Computed values

Calculations on Ba2Cu3AgO4 (space group C2/m) with SevenNet-0 (machine-learned potential) yield a volume of 17.7 Å³ per atom.

Calculations on LaPtPdGa2 (space group P4/nmm) with PET-OMat-S (machine-learned potential) yield a volume of 20.0 Å³ per atom.

Calculations on Lu3NiPd2Pb3 (space group P-6) with PBEsol yield a volume of 20.7 Å³ per atom.

With PBEsol, we obtain for Ta4CoNiAl6 (space group P2/m) a volume of 14.5 Å³ per atom.

With PBEsol, we obtain for Sc8Pt4Cu2ZnCd (space group P2/m) a volume of 17.6 Å³ per atom.

Calculations on SrNiCu2 (space group R-3m) with PET-OMat-S (machine-learned potential) yield a volume of 19.5 Å³ per atom.

With r2SCAN, we obtain for YLuSc2Ta4O16 (space group C2) a volume of 11.6 Å³ per atom.

Calculations on ordered Hg0.75Zn0.25Se (space group I-42m) with HSE12s yield a volume of 27.6 Å³ per atom.

With PBEsol0, we obtain for CdInGaSiAs4 (space group I-4) a volume of 23.9 Å³ per atom.

Calculations on Ba2AgO2F (space group R-3m) with PBEsol yield a volume of 22.0 Å³ per atom.

Calculations on Ta2NbMo3 (space group P4/mmm) with r2SCAN yield a volume of 16.7 Å³ per atom.

With r2SCAN+D3(BJ), we obtain for SrBiAsS6 (space group P312) a volume of 25.4 Å³ per atom.

Calculations on ordered ZrS0.5Se1.5 (space group Pmn21) with rev-vdW-DF2 yield a volume of 25.1 Å³ per atom.

With PET-MAD-S 1.6 (machine-learned potential), we obtain for Ba2SrCaSeS3 (space group Pm) a volume of 29.9 Å³ per atom.

Calculations on Ni2Rh2Pd (space group Immm) with r2SCAN yield a volume of 12.9 Å³ per atom.

With PET-MAD-S 1.6 (machine-learned potential), we obtain for Be3CdS4 (space group P-43m) a volume of 16.9 Å³ per atom.

Calculations on Co4PtNi2 (space group R3m) with PBEsol yield a volume of 11.3 Å³ per atom.

With PET-OMat-S (machine-learned potential), we obtain for SrMnTeO6 (space group P312) a volume of 14.0 Å³ per atom.

Calculations on BaPdCuSb2 (space group P4/nmm) with PET-MAD-S 1.6 (machine-learned potential) yield a volume of 24.1 Å³ per atom.

Calculations on LaY2In3Se6 (space group C2/m) with optPBE-vdW yield a volume of 30.4 Å³ per atom.

Calculations on ordered Ba0.25Ca0.75O (space group Pm-3m) with LDA yield a volume of 15.2 Å³ per atom.

Calculations on AgAlSTe (space group Cc) with PBEsol yield a volume of 24.9 Å³ per atom.

With optPBE-vdW, we obtain for MgAu5Al2 (space group Cmmm) a volume of 17.4 Å³ per atom.

With HSE06, we obtain for Cs2VF4 (space group I4/mmm) (remark: not the ground state) a volume of 19.6 Å³ per atom.